Simulation summary

[HSE06 on r²SCAN geometries] amorphous In-Ga-Zn oxide (In:Ga:Zn = 2:1:1), O atom (bonded to 1 In, 1 Ga and 2 Zn; 2.36 Å from the defect) at an O vacancy (charge 0; the missing O was bonded to 2 In and 2 Zn; nearest metals In at 1.3 Å, In at 1.8 Å, Zn at 2.3 Å, Zn at 2.7 Å and Ga at 3.5 Å) (remark: such values missed their lab check; a learned potential made the glass; includes a lasting rearrangement of the glass): C_Q(¹⁷O) = -3.27 MHz
[optB88-vdW//rev-vdW-DF2] splitting of adsorbed RuF into ruthenium and fluorine adatoms on the (0001) face of ruthenium already covered with 3.9 carbon atoms per square nanometer, surface cell area 1.02 nm² (remark: the same calculation in rev-vdW-DF2 missed its lab check on clean surfaces' barriers; the search may have missed a lower arrangement of the layer): activation barrier relative to the adsorbed reactant = 1.09 eV, reverse Ea relative to isolated adsorbed products = 0.13 eV, transition-state energy relative to that on the clean surface, both referenced to the gas phase = 0.18 eV
[HSE06] a Si dangling bond (backed by three Si) with B in place of the Si near the interface of HfO2 on Si(001), 0.6 Å into the Si from interface 1, the upper (001) face of Si against HfO2 (remark: one site in one model; one charge is only metastable; this method missed its lab check): thermodynamic transition level ε(-1/-2) relative to the Si valence band maximum = 1.61 eV
[r²SCAN+rVV10] HF/fluorinated In2O3(111) (bixbyite, 2.3 HF per nm² adsorbed on a surface with 3.4 bridging F per nm²), 1.78 nm² surface cell (remark: a rebuilt layer, which a real surface needn't reach): broken back-bond count per simulation cell = 4
[r²SCAN+rVV10] SiMe2(NMe2)2 adsorbed on dried amorphous SiO2, with strained, exposed Si and 1.4 free OH per nm², adsorbed without dissociation, 0.69/nm² (remark: one small patch, and a learned potential made the glass; the surface is metastable, as it has a lower form): Bader charge on the adsorbate (net, positive for electron loss) = 0.09 e, E_vac(after adsorption) − E_vac(before adsorption) = -1.31 eV
[PBEsol + transition-state theory with r²SCAN vibrations] Hf-Al compound HfAl (#63), Hf–Al vacancy pair (remark: the same calculation in r2SCAN missed its lab check on diffusion in compounds; a lower path may exist): base-10 logarithm of the b-axis defect diffusivity in cm²/s at 300 °C = -20.7
[ωB97M-V//PBE0-D3(BJ)] gaseous [MoMe5]2 (remark: spin-contaminated; a ground state's spin is unsure): E(triplet) − E(singlet) = 0.0 kJ mol⁻¹
[r2SCAN] amorphous In-Ga-O with In:Ga = 1:1, In atom (bonded to 6 O; 3.79 Å from the defect) at an O vacancy holding two H (charge +2; as one H on metal and a hydroxyl; the missing O was bonded to 2 In and 1 Ga; nearest metals Ga at 1.9 Å, In at 2.3 Å, In at 2.3 Å, Ga at 3.6 Å and In at 3.7 Å) (remark: not checked against measurements; a learned potential made the glass; without the cell's charged background, about 0.2 eV higher per unit of positive charge; with the core hole its sign may differ): initial-state indium 1s core-electron binding energy minus its mean value in the film without defects = 0.66 eV, In 1s binding energy shift in the initial-state approximation, relative to the same atom without the defect = 0.10 eV
[r²SCAN+rVV10] XeF2 adsorbed on bare Ni(111), coverage 1.20 per nm², reacted: split into Xe (unbound) and 2 × F (on Ni), 2 Xe-F bonds opened: shortest bond from adsorbate F to surface Ni = 2.01 Å
[transition-state theory on rev-vdW-DF2//r²SCAN+rVV10] bare molybdenum(110), H2 adsorbed on a full inhibitor layer of pyrrole (bound by pyrrole → C4H4N* + ½ H2; 4.6 per nm²), 1.54 nm² supercell (remark: r2SCAN+rVV10 missed its lab check on layers' densities and losses): log10 k_des (k_des in s⁻¹) for desorption of the intact molecule at 150 °C = 12.9, log10 k_des (k_des in s⁻¹) for desorption of the intact molecule at 250 °C = 12.9, log10 k_des (k_des in s⁻¹) for desorption of the intact molecule at 350 °C = 12.9, log10 k_des (k_des in s⁻¹) for desorption of the intact molecule at 450 °C = 12.8
[rev-vdW-DF2] elementary step CCHCH2CHCCHCH2CO* + O* → CCHCH2CHCCCH2CO* + OH* on Ir(111) (remark: not checked against measurements): energy change of the surface reaction, each species adsorbed on its own = 0.20 eV
[RPBE ΔSCF on r²SCAN+rVV10 geometries] bare (110) face of NiAl, F atom (bonded to 2 Al of the surface) of reacted SF4 (split into S (on Al and Ni), 2 × F (on Al and Ni) and 2 × F (on Al)), θ = 1.08 nm⁻² (remark: not checked against measurements; other products may be lower): F 1s XPS chemical shift (work function of the adsorbate-free surface added) from the average of the chemically distinct F atoms bonded to S in gas-phase SF4 = -4.17 eV
[HSE06 on r²SCAN geometries] gallium arsenide GaAs (#216), C_As at the As core of the perfect 60° dislocation, Burgers vector 1/2⟨110⟩, line along ⟨110⟩, glide plane (111), core structure: glide set, with a 5/7 ring and a single period, one defect per 16.0 Å of line (remark: not checked against measurements; includes the potential of a charged line, which depends on the cell): (+1/-1) transition level above the bulk valence band maximum for the defect at the dislocation core = 0.63 eV
[HSE06 ΔSCF on r²SCAN+rVV10 geometries] pristine monoclinic ZrO2(-111), C atom (bonded to H and 2 C) of intact adsorbed acetylacetone (enol), θ = 0.75 nm⁻² (remark: its lab check passed, but had no case like this; at best metastable, as a reacted form is lower): C 1s XPS binding energy referred to the vacuum level of the surface before adsorption and calibrated to a single measured peak = 288.68 eV
[ωB97M-V//ωB97X-D3(BJ)] gaseous Ga(NMe2), name: (dimethylamido)gallium: cation relaxation energy (E_relaxed − E_neutral geometry) = -0.51 eV
[r²SCAN+rVV10//rev-vdW-DF2] Br adlayer on the Rh(111) surface, surface cell area 1.01 nm² (remark: lies above a mixture of thinner and denser layers in rev-vdW-DF2; the slab's lower magnetic state isn't used): mean reaction energy per adsorbate for forming the adlayer from Br2(g), at 9.9 nm⁻² = -1.57 eV
[ωB97M-V without VV10//ωB97X-D3(BJ)] gaseous La(SH), name: (sulfanyl)lanthanum (remark: spin-contaminated): μ = 3.58 D
[PBEsol] 3C-SiC (#216), point defect Co_C, charge state +1, Co relaxed off-center, resembling an interstitial–vacancy pair (remark: from a small supercell, whose images affect the defect strongly; rough, as a distortion around the defect is nearly unstable): Co–C bond-stretching force constant k (3 closest C among the neighbours of Co and of its original site) = 5.1 eV/Å², Co–Si bond-stretching force constant k (3 closest Si among the neighbours of Co and of its original site) = 10.6 eV/Å², radial force constant for the 4th to 6th shortest Co–Si contacts (counting Si atoms neighbouring Co or its unrelaxed site) = 1.6 eV/Å², k_stretch(Co–Si) for the 7th closest Si to Co among those adjacent to it or to its initial site = -2.7 eV/Å²
[LDA] polar orthorhombic (Pca21) Hf0.5Zr0.5O2 with Ge on 6.25% of the cation sites, stress-free, one quasi-random Hf15Zr15Ge2O64 cell (remark: not checked against measurements): mean electronic dielectric constant = 5.29
[r2SCAN] magnesium-doped tetragonal Hf0.5Zr0.5O2 (space group P42/nmc) with Mg on 3.12% of its cation sites and compensating vacancies on 1.56% of its O sites, polar-phase (001) in-plane lattice, ε∥ = +1%, this phase in its lowest-energy epitaxial orientation, single quasirandom Zr16Hf15MgO63 supercell (remark: not checked against measurements; the tetragonal cell is distorted, and is tetragonal only on average): min(apc, bpc, cpc) = 5.063 Å, middle pseudocubic lattice parameter = 5.100 Å, longest pseudocubic axis = 5.310 Å
[B3LYP-D4/C-PCM] first transition state in the aqueous cleavage of the Si-O bond of Si(NH2)3-OSiH3 (a cluster model of silicon oxynitride) by F⁻, 3 further explicit waters, etchant at 1 mol/L, associative path; at this point: Si-F forms: silicon–oxygen separation along the bond to the leaving group = 1.683 Å, imaginary frequency magnitude = 121 cm^-1, length of the forming Si–F bond = 2.436 Å, angle between the forming bond and the leaving-group bond = 179 °
[HSE06 on r²SCAN+rVV10 geometries] wurtzite Al0.75Sc0.25N alloyed with Gd at 16.7% of the cation sites, fully relaxed, one Al28Sc12Gd8N48 SQS, lowest unconstrained polarization switching pathway found for 48 f.u. (remark: 4f levels left out): calculated VBM–CBM gap (at the transition state) = 3.65 eV
[optB88-vdW//rev-vdW-DF2] adlayer of dmap on Si-terminated NiSi2(111), 1.15 nm² cell, dmap: 1-dimethylamino-2-propoxide (remark: not checked against measurements): ⟨ΔEf⟩ per adsorbate at 0.9 nm⁻² vs. CH4(g), H2O(g), NH3(g), H2(g) = 2.47 eV, ⟨ΔEf⟩ per adsorbate at 1.7 nm⁻² vs. CH4(g), H2O(g), NH3(g), H2(g) = 2.44 eV, ⟨ΔEf⟩ per adsorbate at 2.6 nm⁻² vs. CH4(g), H2O(g), NH3(g), H2(g) = 2.56 eV, ⟨ΔEf⟩ per adsorbate at 3.5 nm⁻² vs. CH4(g), H2O(g), NH3(g), H2(g) = 2.84 eV, ⟨ΔEf⟩ per adsorbate at 4.3 nm⁻² vs. CH4(g), H2O(g), NH3(g), H2(g) = 3.13 eV, ⟨ΔEf⟩ per adsorbate at 5.2 nm⁻² vs. CH4(g), H2O(g), NH3(g), H2(g) = 3.46 eV
[PBEsol] (Al, P) co-doped rutile TiO2 with 1 Al and 1 P on Ti sites in 16 formula units, most stable of the configurations tested, unstressed P1 structure, axes as in ideal rutile with a ≤ b (remark: not checked against measurements; the rutile cell can't hold a distortion that may lower it; undoped rutile TiO2 comes out much too soft; includes local shifts around the defects): average polar shift of Ti in the a direction = 0.037 Å, average polar shift of Ti in the b direction = 0.001 Å, average c-axis polar displacement of titanium atoms = 0.020 Å